Calculated properties

* amorphous Si3N4 with 4.3 NH2 and 4.3 NH per nm², reaction [C5H7O2]* + Ru(cymene)(chd) → [C5H7O2]Ru(cymene)* + chd (Ru(cymene)(chd) = (1,3-cyclohexadiene)(p-cymene)ruthenium) at a full inhibitor layer of acetylacetone (enol) (bound by Hacac + NH2* → C5H7O2* + NH3; 3.4 per nm²), 1.16 nm² cell, gas at 10 Pa: transition-state theory on optB88-vdW//r²SCAN+rVV10 (remark: not checked against measurements; its edge-sharing tetrahedra may be unusually reactive; no saddle was found; one patch of a glass that a learned potential made; the products lie above the transition state; the slab has a lower form; with estimated vibrations) log10 γ (γ = reaction probability per collision) at 250 °C -20.1
* clean a-HfO2 surface, reaction Mo(PhEt)2 → Mo(PhEt)* + PhEt (Mo(PhEt)2 = bis(ethylbenzene)molybdenum), supercell area 1.19 nm², p_gas = 10 Pa: transition-state theory on optB88-vdW//r²SCAN+rVV10 (remark: r2SCAN+rVV10 missed its lab check on sticking probabilities; a higher saddle may lie on the way; a lower path may exist; an unconfirmed saddle; an upper limit; one patch of a glass that a learned potential made) log10 γ (γ = reaction probability per collision) at 250 °C -7.8
* clean (110) facet of W, reaction WOCl4 → WOCl3* + Cl* at a full inhibitor layer of (dimethylamino)trimethylsilane (bound by SiMe3(NMe2) → SiC5H14N* + ½ H2; 2.0 per nm²), supercell area 1.48 nm², p_gas = 10 Pa: transition-state theory on r²SCAN+rVV10 (remark: not checked against measurements; from a constrained structure, not a true saddle; may include the layer's own decomposition; with estimated vibrations) log10 γ (γ = reaction probability per collision) at 400 °C 0.0
* hydroxylated monoclinic ZrO2(-111), with 4.5 bridging OH per nm², carrying the product of O-H* + Mo(NMe2)4 → O-Mo(NMe2)3* + HNMe2, reaction Mo(NMe2)3* + H2 → MoH(NMe2)2* + HNMe2 (with further changes of bonds), supercell area 1.33 nm², p_gas = 10 Pa: transition-state theory on ωB97M-V//r²SCAN+rVV10 (remark: not checked against measurements; a barrierless path may exist; the precursor's own reaction is doubtful) log10 γ (γ = reaction probability per collision) at 250 °C -10.9
* OH-passivated 4H-SiC(0001) (one Si–OH bond per topmost Si), reaction Ru(PhEt)(Et-chd) → Ru(PhEt)* + Et-chd (with further changes of bonds; Ru(PhEt)(Et-chd) = (1-ethyl-1,4-cyclohexadiene)(ethylbenzene)ruthenium), supercell area 0.98 nm², p_gas = 10 Pa: transition-state theory on r²SCAN+rVV10 (remark: this method missed its lab check on sticking probabilities; a lower path may exist; from a constrained structure, not a true saddle; on the hexagonally stacked one of this polytype's two terraces; with estimated vibrations) log10 γ (γ = reaction probability per collision) at 250 °C -23.7
* bare TiN(100), reaction RuCpEt(CO)2 → Ru(C5H5)Et(CO)* + CO* (RuCpEt(CO)2 = dicarbonyl(cyclopentadienyl)(ethyl)ruthenium) at a full inhibitor layer of acetylacetone (enol) (bound by Hacac → C5H7O2* + ½ H2; 3.4 per nm²), 1.78 nm² cell, gas at 10 Pa: transition-state theory on r²SCAN+rVV10 (remark: not checked against measurements; from a constrained structure, not a true saddle; with estimated vibrations) log10 γ (γ = reaction probability per collision) at 250 °C -39.8
* bare Co(0001), reaction Mo(PhEt)2 → Mo(PhEt)* + PhEt* (Mo(PhEt)2 = bis(ethylbenzene)molybdenum), 1.47 nm² cell, gas at 10 Pa: transition-state theory on optB88-vdW//r²SCAN+rVV10 (remark: r2SCAN+rVV10 missed its lab check on sticking probabilities; a structure isn't fully relaxed; from a constrained structure, not a true saddle; with estimated vibrations) log10 γ (γ = reaction probability per collision) at 250 °C 0.0
* clean (0001) facet of Ru, reaction [C4H9S]* + TiI4 → I* + [C4H9S]TiI3 at a full inhibitor layer of butanethiol (bound by BuSH → C4H9S* + ½ H2; 5.7 per nm²), less one molecule per cell,, supercell area 1.57 nm², p_gas = 10 Pa: transition-state theory on rev-vdW-DF2//r²SCAN+rVV10 (remark: not checked against measurements; from a constrained structure, not a true saddle; the products lie above the transition state; the top may be a constrained point on the way into the layer; with estimated vibrations) log10 γ (γ = reaction probability per collision) at 400 °C -7.5
* methylated amorphous SiO2 (a model of SiOCH), with 2.8 Si-CH3 and 1.4 OH per nm², carrying the product of O-H* + Mo(NMe2)4 → O-Mo(NMe2)3* + HNMe2, reaction Mo(NMe2)3* + H2 → MoH(NMe2)2* + HNMe2, supercell area 1.45 nm², p_gas = 10 Pa: transition-state theory on rev-vdW-DF2//r²SCAN+rVV10 (remark: not checked against measurements; one patch of a glass that a learned potential made; the reference surface isn't in its lowest form; the reference surface relaxed to a lower form; the slab may have a lower form) log10 γ (γ = reaction probability per collision) at 250 °C -13.4
* bare C54-phase TiSi2(001), reaction Ru(EtCp)(dmpd) → C14H19Ru* + H* (by C-H scission; Ru(EtCp)(dmpd) = (2,4-dimethylpentadienyl)(ethylcyclopentadienyl)ruthenium), supercell area 1.57 nm², p_gas = 10 Pa: transition-state theory on rev-vdW-DF2//r²SCAN+rVV10 (remark: this method missed its lab check on sticking probabilities; a higher saddle may lie on the way; the slab has a lower form; with estimated vibrations) log10 γ (γ = reaction probability per collision) at 250 °C 0.0
* clean a-Al2O3 surface, reaction Hf(OtBu)4 → Hf(OtBu)3* + OtBu* (Hf(OtBu)4 = tetrakis(tert-butoxo)hafnium), supercell area 1.11 nm², p_gas = 10 Pa: transition-state theory on rev-vdW-DF2//r²SCAN+rVV10 (remark: this method missed its lab check on sticking probabilities; an upper limit; no saddle was found; one patch of a glass that a learned potential made) log10 γ (γ = reaction probability per collision) at 250 °C 0.0
* clean (111) facet of Rh, reaction MoO2Cl2 → MoO2Cl* + Cl* at a full inhibitor layer of (dimethylamino)trimethylsilane (bound by SiMe3(NMe2) → SiC5H14N* + ½ H2; 2.0 per nm²), less one molecule per cell,, supercell area 0.99 nm², p_gas = 10 Pa: transition-state theory on optB88-vdW//r²SCAN+rVV10 (remark: not checked against measurements; an upper limit; its electronic state is in doubt; r2SCAN+rVV10's magnetism here may be an artefact; with estimated vibrations) log10 γ (γ = reaction probability per collision) at 400 °C 0.0
* amorphous TiO2 with 4.1 OH/nm², reaction Mo(C6H6)2 → Mo(C6H6)* + C6H6, supercell area 1.46 nm², p_gas = 10 Pa: transition-state theory on optB88-vdW//r²SCAN+rVV10 (remark: r2SCAN+rVV10 missed its lab check on sticking probabilities; a lower path may exist; a spin crossing wasn't calculated; a structure isn't fully relaxed; one patch of a glass that a learned potential made; the saddle covers only part of the step; the saddle may be that of another motion) log10 γ (γ = reaction probability per collision) at 250 °C -1.4
* bare NiSi(010), in the setting Pnma, whose b is the shortest axis, reaction [C4H9S]* + Hf(NMe2)4 → NMe2* + [C4H9S]Hf(NMe2)3 (Hf(NMe2)4 = tetrakis(dimethylamido)hafnium) at a full inhibitor layer of butanethiol (bound by BuSH → C4H9S* + H*; 4.4 per nm²), less one molecule per cell,, 1.13 nm² cell, gas at 10 Pa: transition-state theory on r²SCAN+rVV10 (remark: not checked against measurements; from a constrained structure, not a true saddle; the reference layer relaxed to a lower form; the slab has a lower form; with estimated vibrations) log10 γ (γ = reaction probability per collision) at 250 °C -23.3
* amorphous Ta2O5 with 4.7 OH per nm², carrying the product of O-H* + Ru(acac)3 → O-Ru(acac)2* + Hacac, reaction Ru(acac)2* + H2 → RuH(acac)* + Hacac, supercell area 1.27 nm², p_gas = 10 Pa: transition-state theory on HSE06-D3(BJ)//r²SCAN+rVV10 (remark: not checked against measurements; a higher saddle may lie on the way; a structure isn't fully relaxed; an unconfirmed saddle; from a constrained structure, not a true saddle; one patch of a glass that a learned potential made; the slab has a lower form) log10 γ (γ = reaction probability per collision) at 250 °C -9.6
* clean (110) facet of Mo, reaction C4H9S* + H2 → BuSH + H* at a full inhibitor layer of butanethiol (bound by BuSH → C4H9S* + ½ H2; 5.9 per nm²), supercell area 1.54 nm², p_gas = 10 Pa: transition-state theory on rev-vdW-DF2//r²SCAN+rVV10 (remark: r2SCAN+rVV10 missed its lab check on layers' densities and losses; a higher saddle may lie on the way; an upper limit) log10 γ (γ = reaction probability per collision) at 250 °C -13.7
* hydroxylated (0001) surface of wurtzite ZnO with 5.6 bridging OH groups per nm², reaction [C6H5N]H* + MoCl5 → [C6H5N]MoCl4* + HCl at a full inhibitor layer of aniline (bound by aniline + OH* → C6H6N* + H2O; 4.9 per nm²), supercell area 1.44 nm², p_gas = 10 Pa: transition-state theory on HSE06-D3(BJ)//r²SCAN+rVV10 (remark: not checked against measurements; from a constrained structure, not a true saddle; the polar slab has an unscreened field; with estimated vibrations) log10 γ (γ = reaction probability per collision) at 400 °C -29.2
* NH2/H-terminated Si(100)-(2×1) (one of each per dimer, all NH2 on the same side of the dimer row), reaction N-H* + MoOCl4 → N-MoOCl3* + HCl, supercell area 1.18 nm², p_gas = 10 Pa: transition-state theory on rev-vdW-DF2//r²SCAN+rVV10 (remark: this method missed its lab check on sticking probabilities; the path was followed in a higher electronic state) log10 γ (γ = reaction probability per collision) at 250 °C -0.1
* NH2/NH3-terminated AlN(0001), with NH2 on 3/4 and NH3 on 1/4 of the topmost Al atoms, reaction Mo(PhEt)2 → Mo(PhEt)* + PhEt (Mo(PhEt)2 = bis(ethylbenzene)molybdenum), supercell area 1.00 nm², p_gas = 10 Pa: transition-state theory on HSE06-D3(BJ)//r²SCAN+rVV10 (remark: r2SCAN+rVV10 missed its lab check on sticking probabilities; a higher saddle may lie on the way; a lower path may exist; a structure isn't fully relaxed; an unconfirmed saddle; from a constrained structure, not a true saddle; the polar slab has an unscreened field) log10 γ (γ = reaction probability per collision) at 250 °C -15.8
* a-MoO3 with 4.1 OH/nm² (Mo native oxide model), reaction O-H* + Hf(NMe2)4 → O-Hf(NMe2)3* + HNMe2 (Hf(NMe2)4 = tetrakis(dimethylamido)hafnium) at a full inhibitor layer of bis(dimethylamino)dimethylsilane (bound by SiMe2(NMe2)2 + H* → SiC4H12N* + C2H7N; 2.0 per nm²), supercell area 1.46 nm², p_gas = 10 Pa: transition-state theory on HSE06-D3(BJ)//r²SCAN+rVV10 (remark: not checked against measurements; from a constrained structure, not a true saddle; one patch of a glass that a learned potential made; the true top may be higher; with estimated vibrations) log10 γ (γ = reaction probability per collision) at 250 °C 0.0
* amorphous WO3 slab with a surface OH density of 4.1 per nm², modeling the native oxide on tungsten, reaction Mo(PhEt)2 → Mo(PhEt)* + PhEt (Mo(PhEt)2 = bis(ethylbenzene)molybdenum), supercell area 1.46 nm², p_gas = 10 Pa: transition-state theory on HSE06-D3(BJ)//r²SCAN+rVV10 (remark: r2SCAN+rVV10 missed its lab check on sticking probabilities; a lower path may exist; an upper limit; from a constrained structure, not a true saddle; its electronic state is in doubt; one patch of a glass that a learned potential made; with estimated vibrations) log10 γ (γ = reaction probability per collision) at 250 °C -2.8